crystal  space group  system  theory  result
orthorhombic Zr₂TaSi₆  C222  -  DFT-PBEsol  min. optical phonon freq. at Γ (imag. as negative) 107.0 1/cm; electron-phonon coupling constant λ 0.280; 300 K electron mean free path 13.00 nm
tetragonal CdZnO₂  P4̄m2  -  PET-MAD-S 1.6 (machine-learned potential)  lattice thermal conductivity (κxx + κyy + κzz)/3 at room temperature 20.51 W m⁻¹ K⁻¹; lattice thermal conductivity perpendicular to the c axis at room temperature 23.40 W m⁻¹ K⁻¹; c-axis κ_lat at room temperature 14.73 W m⁻¹ K⁻¹; average lattice thermal conductivity of the isotopically pure crystal at room temperature 21.86 W m⁻¹ K⁻¹
CaNa2SiSTe3  Cm  -  DFT-PBEsol  E_f -0.91 eV atom⁻¹
tetragonal La₃ZnIn₂  P4/mmm  -  DFT (LDA)  E_f -0.45 eV atom⁻¹
monoclinic SnSe₂O₆  P2₁/c  -2.4% biaxial strain in the (100) plane  DFT (r2SCAN)  min. optical phonon freq. at Γ (imag. as negative) 31.42 1/cm
trigonal CsHgInBr₆  P312  -  DFT (r2SCAN)  min. optical phonon freq. at Γ (imag. as negative) 29.01 1/cm; average ε∞ 3.135; n_avg (long-wavelength limit, mean over directions) 1.770
tetragonal MgGa₂Se₄  P4̄2m  -  SOGGA  E_f -0.70 eV atom⁻¹
beta-Mg₂V₂O₇  -  -3% biaxial strain in the (010) plane  DD-r²SCANH  computed energy gap 5.39 eV